formula & space group & case & functional & remark & result \\
\hline
reaction Rh(hfac)(CO)2* + O* → Rh(CF3C(O)CC(CF3)O)(CO)2* + OH* on Rh(111) & - & hfac: hexafluoroacetylacetonate & harmonic transition-state theory on r2SCAN+rVV10//rev-vdW-DF2 & the same calculation in rev-vdW-DF2 missed its lab check on barriers; the slab's lower magnetic state isn't used & log10 k_fwd (s⁻¹ per site, unit coverages) at 200 °C -7.0; log10 k_fwd (s⁻¹ per site, unit coverages) at 300 °C -3.3; log10 k_fwd (s⁻¹ per site, unit coverages) at 400 °C -0.8; log10 of the reverse rate constant in s⁻¹ at 300 °C, per site at unit coverages 0.6 \\
the gas-phase reaction WO2(NMe2)2 → WO2H(NMe2) + MeN=CH2 & - & - & CCSD(T)//PBE0-D3(BJ) & not checked against measurements & ΔrH(298 K) 170.0 kJ/mol \\
pristine Co(0001) & - & MoOCl4 adsorbed, lateral cell area 0.84 nm², under 10 Pa of gas & transition-state theory on optB88-vdW//r2SCAN+rVV10 & not checked against measurements; the adsorbed molecule has a nearly broken bond & log10 of the fractional coverage of physisorbed or chemisorbed intact molecules in equilibrium with the gas at 250 °C, not counting reactions 0.0 \\
a-InGaZnO₄ at a low density of 5.24 g/cm³ & - & In atom (bonded to 6 O; to 5 O without the defect; 2.65 Å from the defect) at interstitial H (charge -1; as a hydroxyl; nearest metals Zn at 2.5 Å, In at 2.7 Å, In at 2.9 Å, Zn at 3.0 Å and In at 3.4 Å) & HSE06 on r2SCAN geometries & such values missed their lab check, which had only other elements; a learned potential made the glass; the structure isn't a minimum in HSE06; it may ionize in a larger cell; metals trap two of the electrons, and in HSE06 such forms are almost never as stable as charge +1 & ¹¹⁵In quadrupolar coupling constant C_Q 353 MHz \\
SiC & F-43m & Se substituting for Si at an extrinsic stacking fault (ESF) on (111), net charge 0 e & HSE06 on r2SCAN geometries & not checked against measurements; the cell has little or no gap; the charge may not stay on the guest; a lower structure may be missing & ΔE_seg (site adjacent to the fault plane, nearest position, negative = segregation favored) -0.096 eV \\
BCl₃ on clean monoclinic HfO₂(001) & - & not dissociated, surface concentration 0.95E14 cm-2 & r2SCAN+rVV10 & the surface is metastable, as it has a lower form; at best metastable, as a reacted form is lower in r2SCAN+rVV10; a bond of the surface opens & shortest bond length between an Cl atom of the adsorbate and an Hf atom of the surface 2.72 Å; shortest bond length between an B atom of the adsorbate and an O atom of the surface 1.39 Å; largest change in B–Cl bond distance upon adsorption 0.293 Å \\
diamond cubic Si & Fd-3m & substitutional Au impurity, charge 0, spin 1/2, about C1 symmetry, nucleus: Au with 4 Si at 2.38 to 2.44 Å, part of the defect, 2.44 Å from the atom with the most spin & DD-PBE0 on HSE06 geometries & not the lowest state that a search found; the ground state is unsure & net spin within the atom's Voronoi cell 0.160 electrons \\
reaction Al(EtCp)(CH3)2* → Al(EtCp)(CH3)* + CH3* on Al/Ni-terminated NiAl(110) & - & - & harmonic transition-state theory on RPBE//rev-vdW-DF2 & the reactant is unbound in this method, so this means little & log10 k_f(200 °C) in s⁻¹ 13.0; log10 k_f(300 °C) in s⁻¹ 13.1; log10 k_f(400 °C) in s⁻¹ 13.1 \\
gaseous ZnH(OH)⁺ & - & doublet, cation of: hydrido(hydroxo)zinc & ωB97X-D3(BJ) & - & zero-point energy E_ZP 0.451 eV \\
hydroxylated (010) surface of β-Ga₂O₃ with OH densities of 5.8 nm⁻² (terminal) and 5.8 nm⁻² (bridging) & - & Hf atom (in C9H24HfN3; bonded to 3 N, and to 3 O of the surface) of the adsorbed product of the step O-H* + Hf(NEtMe)4 → O-Hf(NEtMe)3* + HNEtMe, areal coverage of 0.73 per square nanometer & HSE06 ΔSCF on r2SCAN+rVV10 geometries & not checked against measurements; the product may have lower forms; less sure for a transition metal in a compound & Hf 4f7/2 XPS chemical shift vs. Hf bonded to 4 N in TEMAHf vapor -0.09 eV \\
MoOBr_ads on molybdenum (110) & - & - & RPBE//rev-vdW-DF2 & the same calculation in rev-vdW-DF2 missed its lab check & ΔE_ads (negative for stable adsorption) -4.61 eV; formation energy relative to Mo(s), HBr(g), H₂O(g) and H₂(g) -1.94 eV \\
W_2 on clean tetragonal W₂N(001) (β-Mo₂N structure) & - & - & DFT-PBEsol & the surface is metastable, as it has a lower form; the same calculation in r2SCAN+rVV10 missed its lab check; reactions weren't searched for, so a lower one may exist & energy difference E(surface bonds broken) − E(lowest intact form) -2.66 eV \\